First-principles data

According to DFT-r2SCAN, As at the Σ17 (530)[001] STGB in bcc Mo (solute at the Mo site with the most free volume, 1 atom per 0.87 nm²) (remark: this method missed its lab check) has an energy of the segregated solute minus that of the solute on a substitutional site in bulk Mo of -0.71 eV.
At the LC-ωPBE-D3(BJ)/SMD//B3LYP-D4 level, the aqueous cleavage of the Si-H bond of SiH(SiH3)2-H (a cluster model of silicon) by HF (2 further explicit waters, etchant at 1 mol/L, associative path) (remark: this method missed its lab check; in ωB97M-V/SMD it lies below a neighboring minimum, so is no barrier from that side) shows a G(TS2) − G(separated reactants) for the Si–H bond-breaking and H-transfer step at 25 °C of 114.8 kJ/mol.
At the DFT-HSE06 level, Mg on In's site next to Mo on In's site in bixbyite In2O3 (Ia-3) (in its lowest form at each charge) (remark: not checked against measurements) shows an E_f(strained) − E_f(unstrained) for q = +2 at EF = E_VBM, hydrostatic ΔV/V0 = -1.5% of -97 meV, an E_f(strained) − E_f(unstrained) for q = +2 at EF = E_VBM, hydrostatic ΔV/V0 = +1.5% of 82 meV, a ΔEf at -2% biaxial strain in the (001) plane, lowest-energy defect orientation, q = +2, EF = E_VBM of -108 meV, a ΔEf at +2% biaxial strain in the (001) plane, lowest-energy defect orientation, q = +2, EF = E_VBM of 125 meV, a ΔE_form (-1% strain, uniaxial stress ∥ [110], q = +2, EF at VBM, most stable orientation) of -20 meV and a ΔE_form (+1% strain, uniaxial stress ∥ [110], q = +2, EF at VBM, most stable orientation) of 15 meV.
At the DFT-HSE06 level, an Ag substitutional on Si (AgSi) in quartz (silica) (P3221) (charge +1, spin 1, about C1 symmetry, nucleus: O with 1 Si at 1.63 Å and 1 Ag at 1.89 Å, 3.15 Å from the atom with the most spin) (remark: a lower, rearranged state exists; may be spin-contaminated) shows a ¹⁷O Fermi contact term of -4.41 MHz, a ¹⁷O dipolar hyperfine coupling T (A∥ = a_iso + 2T) of -22.2 MHz, a ¹⁷O quadrupole coupling constant of -8.90 MHz, a η of 0.54, a local spin population from Voronoi analysis of 0.230 electrons and a Ns↑ − Ns↓ in the atom's PAW sphere of 0.003 electrons.
At the DFT-r2SCAN level, cleavage through a sheet of P on Si sites in the (111) plane of Si (Fd-3m) (3.9 P per nm² or 1 per 2 primitive cells of the plane, neutral cell, cut between atomic planes 2.36 Å apart) (remark: on a k-mesh that may miss the band edges) shows a calculated band gap at a rigid opening of 0.25 Å of 0.00 eV, a calculated band gap at a rigid opening of 0.39 Å of 0.00 eV, a calculated band gap at a rigid opening of 0.45 Å of 0.00 eV, a calculated band gap at a rigid opening of 0.65 Å of 0.00 eV, a calculated band gap at a rigid opening of 0.9 Å of 0.00 eV and a calculated band gap at a rigid opening of 1.4 Å of 0.00 eV.
At the DD-PBE0 on HSE06 geometries level, Sn on Hf's site next to Sn on Hf's site in monoclinic HfO2 (P21/c) (charge -1, spin 1/2, about C1 symmetry, nucleus: Sn with 6 O at 2.03 to 2.21 Å, part of the defect, 4.0 Å from the atom with the most spin) (remark: this charge is never the stable one; the isotropic part lacks core polarization) shows a ¹¹⁹Sn isotropic hyperfine parameter of -673 MHz and a ¹¹⁹Sn dipolar hyperfine coupling T (A∥ = a_iso + 2T) of -7.08 MHz.
According to DFT-r2SCAN, substitutional Al on the Si site at the Si-terminated CoSi2(111)/N-terminated WC-type TaN(0001) coincidence interface (solute coverage 1 atom per 0.86 nm², 7:12 coincidence cell, 10.9° rotation, TaN strained -2.2% and -2.2%) (remark: not checked against measurements; an idealized interface, with no sites tried inside the TaN; a lower structure may exist; the clean interface may be only metastable; the conductor would break within itself first; the fracture surfaces are metastable) has a fracture-surface segregation energy of a substitutional solute relative to bulk CoSi2, solute on the CoSi2 side (negative if bound) of -0.05 eV.
According to HISS + transition-state theory with r2SCAN prefactors, interstitial H in amorphous In-Ga-Sn oxide (In:Ga:Sn = 4:1:1) (155-atom sample no. 6) (remark: a learned potential made the glass; the activation energy is too high, to judge by measurements on In-Ga-Zn oxides) has an effective activation energy of defect diffusion, charge state +1, 100 to 400 °C of 1.60 eV and a log₁₀(D₀ / cm² s⁻¹) for charge state +1, 100–400 °C of -1.2.